Relaxed structures from a DFT study of C on Si's site next to C on Si's site in Si3N4 (P63/m)

They can include metastable forms and reference structures, such as a clean host or a free molecule. Learned potentials proposed many of the starting structures, and made any amorphous part.

A periodic cell (C2N96Si70, charge -2), relaxed in HSE06:
168
Lattice="0 -13.173 0 11.4082 -6.5865 0 -3.8027 6.5865 11.6245" pbc="T T T"
N 3.952 -2.216 0.529
N 0.922 -2.092 0.525
N 8.652 -15.378 0.744
Si 5.496 -14.65 0.728
Si 10.038 -14.34 0.739
N 5.271 -12.946 0.731
N 1.371 -11.236 0.736
N 8.951 -11.219 0.73
Si -0.196 -10.513 0.733
Si 7.377 -10.493 0.741
N 0.011 -8.791 0.731
N 4.805 -8.756 0.719
N 7.581 -8.777 0.748
Si 1.596 -8.106 0.733
Si 9.169 -8.107 0.716
Si 6.206 -7.739 0.728
N 1.409 -6.382 0.735
N 9.011 -6.379 0.722
N 5.189 -4.653 0.738
Si 3.623 -3.926 0.723
N 0.027 -4.321 2.126
Si 0.263 -2.58 2.116
N 10.393 -17.579 2.188
Si 7.832 -15.864 2.192
N 6.249 -15.149 2.187
N 10.015 -13.355 2.169
Si 5.146 -12.008 2.189
Si 2.22 -11.701 2.222
Si 9.839 -11.62 2.172
N 6.57 -10.983 2.192
N 3.8 -10.94 2.177
Si 4.01 -9.248 2.185
N 2.432 -8.531 2.186
N 10.049 -8.531 2.153
N 6.194 -6.8 2.187
Si 1.386 -5.399 2.17
Si 8.999 -5.432 2.18
Si 6.02 -5.079 2.191
N 2.798 -4.377 2.171
N 7.609 -4.403 2.18
N 2.472 -13.302 2.297
N 8.627 -15.35 3.632
Si 5.397 -14.68 3.634
Si 10.016 -14.304 3.638
N 5.252 -12.955 3.641
N 8.997 -11.187 3.629
Si -0.207 -10.472 3.646
Si 7.403 -10.499 3.634
N -0.01 -8.755 3.627
N 7.618 -8.778 3.632
N 4.819 -8.746 3.641
Si 1.583 -8.091 3.635
Si 9.212 -8.102 3.622
Si 6.232 -7.744 3.641
N 1.415 -6.357 3.619
N 9.018 -6.377 3.632
N 5.174 -4.622 3.632
Si 3.598 -3.884 3.635
N 1.037 -2.161 3.604
N 3.821 -2.187 3.621
Si 2.445 -1.098 3.592
N 1.377 -11.126 3.66
Si 5.186 -12.007 5.086
Si 2.202 -11.662 5.083
N 3.8 -10.972 5.088
N 6.588 -10.98 5.091
Si 3.998 -9.256 5.085
N 2.422 -8.535 5.09
N -1.428 -6.793 5.071
N 6.195 -6.788 5.09
Si 1.383 -5.422 5.083
Si 8.985 -5.42 5.087
Si -1.593 -5.075 5.108
Si 6.011 -5.059 5.09
N 0.002 -4.387 5.076
N 2.78 -4.394 5.075
N 7.6 -4.386 5.071
Si 0.222 -2.67 5.056
Si 7.825 -2.662 5.102
N -1.365 -1.956 5.075
N 6.229 -1.97 5.081
N 2.389 -0.206 5.119
N -1.026 2.188 5.091
N 8.621 -15.349 6.539
N 5.21 -12.961 6.535
N 1.367 -11.203 6.544
N 8.989 -11.135 6.538
Si -0.214 -10.483 6.547
Si 7.406 -10.485 6.542
N 4.797 -8.753 6.546
N 7.595 -8.763 6.538
Si 1.568 -8.095 6.546
Si 9.197 -8.101 6.53
Si 6.21 -7.738 6.542
N 1.448 -6.37 6.529
N 9.027 -6.372 6.537
N 5.155 -4.629 6.536
Si 3.573 -3.908 6.54
N 1.009 -2.171 6.529
N 3.789 -2.193 6.532
Si 5.383 -1.52 6.527
Si 2.409 -1.151 6.541
N -0.001 -8.784 6.56
Si -1.388 -7.701 6.611
N -1.281 -6.721 7.897
N 7.584 -4.406 7.946
Si 5.185 -12.015 7.987
N 3.788 -10.985 7.993
N 6.593 -10.999 7.996
Si 3.991 -9.271 7.995
N 2.388 -8.573 8.015
N 6.186 -6.802 7.998
Si 1.326 -5.432 7.99
Si -1.575 -5.134 7.986
Si 6.008 -5.07 7.986
N -0.008 -4.353 8.012
N 2.755 -4.407 7.985
Si 0.202 -2.665 7.984
Si 7.828 -2.652 8.018
N 6.193 -1.985 7.968
N -1.377 -1.948 7.988
N 2.369 -0.207 8.005
Si -2.435 1.173 7.991
Si 2.187 1.517 7.995
N -1.017 2.19 8.006
N 4.842 -8.798 9.427
N 7.62 -8.807 9.444
Si 6.233 -7.773 9.434
N 5.144 -4.644 9.438
Si 3.57 -3.908 9.428
N 3.769 -2.194 9.423
Si -2.208 -1.519 9.442
Si 5.364 -1.526 9.412
Si 2.397 -1.157 9.447
N -2.399 0.206 9.445
N 5.204 0.206 9.44
N 1.349 1.982 9.449
Si 7.422 -10.536 9.457
Si 1.605 -8.075 9.48
N 1.445 -6.362 9.456
N -2.423 -4.696 9.489
N 0.996 -2.172 9.454
Si -0.257 2.706 9.477
N -2.883 4.3 9.459
N 0.01 -8.762 9.762
Si 7.665 -2.774 10.751
Si 5.181 -12.02 10.893
N 3.801 -10.976 10.896
N 6.582 -11.001 10.906
Si 4.053 -9.264 10.898
N 2.536 -8.469 10.896
N 6.16 -6.84 10.894
Si 1.412 -5.428 10.903
Si -1.583 -5.125 10.941
Si 5.953 -5.123 10.897
N 7.534 -4.478 10.922
N -0.003 -4.435 10.912
N 2.779 -4.378 10.899
Si 0.196 -2.702 10.898
N -1.378 -1.977 10.9
N 6.117 -2.023 10.881
N 2.39 -0.203 10.898
Si -2.45 1.145 10.904
Si 2.208 1.523 10.891
N -1.041 2.161 10.928
C -0.558 -8.327 10.998
N -1.329 -6.943 11.123
C -1.91 5.124 11.428

A periodic cell (C2N96Si70, charge -3, net moment 1 μB), relaxed in HSE06:
168
Lattice="0 -13.173 0 11.4082 -6.5865 0 -3.8027 6.5865 11.6245" pbc="T T T"
C 2.442 -1.679 0.038
N 1.155 -2.218 0.546
N 8.594 -15.335 0.74
Si 5.27 -14.694 0.721
Si 10.025 -14.348 0.731
N 5.231 -12.97 0.732
N 1.378 -11.295 0.71
N 8.976 -11.207 0.72
Si -0.179 -10.548 0.718
Si 7.392 -10.498 0.73
N -0.002 -8.816 0.723
N 4.815 -8.763 0.714
N 7.612 -8.777 0.738
Si 1.586 -8.13 0.726
Si 9.211 -8.084 0.724
Si 6.223 -7.746 0.724
N 1.399 -6.41 0.732
N 8.981 -6.36 0.728
N 5.166 -4.611 0.733
Si 3.559 -3.947 0.719
N 3.662 -2.218 0.658
N 10.111 -8.52 2.139
N 0.032 -4.349 2.138
Si 0.351 -2.607 2.069
N 10.391 -17.586 2.177
Si 7.768 -15.835 2.188
N 6.155 -15.174 2.16
N 10.008 -13.367 2.163
Si 5.146 -12.023 2.181
Si 2.228 -11.712 2.202
Si 9.848 -11.625 2.167
N 6.579 -10.996 2.179
N 3.807 -10.942 2.176
Si 4.015 -9.253 2.181
N 2.427 -8.551 2.183
N 6.189 -6.793 2.178
Si 1.373 -5.436 2.176
Si 8.98 -5.415 2.179
Si 6.003 -5.066 2.186
N 2.796 -4.447 2.19
N 7.59 -4.384 2.183
N 2.507 -13.305 2.312
N 8.586 -15.339 3.636
Si 5.382 -14.693 3.642
Si 9.996 -14.317 3.626
N 5.258 -12.962 3.642
N 9 -11.191 3.62
N 1.378 -11.136 3.646
Si -0.209 -10.487 3.633
Si 7.409 -10.5 3.621
N -0.025 -8.769 3.615
N 7.636 -8.777 3.611
N 4.827 -8.743 3.639
Si 1.572 -8.112 3.633
Si 9.244 -8.106 3.599
Si 6.244 -7.741 3.634
N 1.403 -6.383 3.631
N 9.011 -6.38 3.622
N 5.173 -4.628 3.641
Si 3.59 -3.902 3.64
N 1.058 -2.185 3.606
Si 2.448 -1.11 3.6
N 3.811 -2.205 3.664
Si 0.235 -2.682 5.047
Si 5.187 -12.004 5.078
Si 2.207 -11.665 5.071
N 3.803 -10.969 5.079
N 6.589 -10.976 5.078
Si 4.001 -9.254 5.085
N 2.42 -8.549 5.086
N -1.442 -6.804 5.057
N 6.201 -6.79 5.088
Si 1.387 -5.438 5.088
Si 8.984 -5.431 5.081
Si -1.59 -5.084 5.097
Si 6.018 -5.059 5.094
N 0.007 -4.4 5.077
N 2.789 -4.414 5.091
N 7.607 -4.389 5.082
Si 7.825 -2.661 5.148
N -1.353 -1.964 5.063
N 6.23 -1.968 5.092
N 2.395 -0.209 5.123
N -1.024 2.171 5.08
N 5.201 -12.947 6.529
N 1.375 -11.209 6.535
N 8.989 -11.135 6.523
Si -0.212 -10.496 6.535
Si 7.405 -10.489 6.534
N -0.007 -8.797 6.517
N 7.595 -8.769 6.529
Si 1.562 -8.109 6.543
Si 9.202 -8.118 6.517
Si 6.213 -7.734 6.546
N 1.455 -6.382 6.531
N 9.024 -6.394 6.522
N 5.181 -4.621 6.548
N 1.019 -2.176 6.526
Si 5.401 -1.502 6.542
Si 2.422 -1.157 6.544
N 8.62 -15.358 6.6
N 4.793 -8.742 6.552
Si -1.393 -7.715 6.592
Si 3.591 -3.913 6.551
N 3.808 -2.196 6.558
N -1.251 -6.709 7.855
Si 5.181 -12.01 7.988
N 3.792 -10.972 7.991
N 6.591 -11 7.987
Si 3.971 -9.252 8.003
N 2.366 -8.582 8.015
N 6.197 -6.795 8.001
Si 1.335 -5.442 7.992
Si -1.567 -5.127 7.969
Si 6.047 -5.052 8.001
N 0.005 -4.354 8.001
N 2.77 -4.417 7.994
N 7.635 -4.399 7.976
Si 0.214 -2.669 7.982
N -1.376 -1.967 7.98
N 6.242 -1.91 7.985
N 2.381 -0.212 8.007
Si -2.422 1.142 7.982
Si 2.201 1.514 7.986
N -0.996 2.131 7.987
Si 7.865 -2.631 8.181
Si 7.43 -10.554 9.449
N 7.604 -8.821 9.437
Si 6.222 -7.768 9.442
N 1.438 -6.381 9.449
N 5.17 -4.627 9.444
Si 3.584 -3.917 9.441
Si -2.216 -1.544 9.436
Si 5.403 -1.519 9.439
N -2.406 0.174 9.434
N 5.181 0.218 9.443
N 1.372 1.974 9.442
N 4.788 -8.75 9.451
Si 1.51 -8.1 9.466
N -2.423 -4.716 9.464
N 1.008 -2.176 9.455
N 3.798 -2.198 9.452
Si 2.416 -1.162 9.455
Si -0.231 2.646 9.454
N -2.506 4.469 9.537
N -0.073 -8.801 9.563
C -1.279 -8.229 10.144
Si 7.777 -2.714 10.702
Si 5.166 -12.007 10.894
N 3.787 -10.958 10.903
N 6.583 -11.014 10.895
Si 3.968 -9.233 10.911
N 2.376 -8.555 10.913
N -1.266 -7.011 10.928
N 6.184 -6.825 10.896
Si 1.382 -5.451 10.902
Si -1.581 -5.264 10.903
Si 6.007 -5.092 10.893
N 7.588 -4.451 10.907
N -0.021 -4.449 10.9
N 2.776 -4.404 10.902
Si 0.191 -2.728 10.895
N -1.382 -1.993 10.895
N 6.221 -1.925 10.906
N 2.389 -0.198 10.904
Si -2.448 1.117 10.895
Si 2.201 1.531 10.899
N -1.015 2.083 10.895
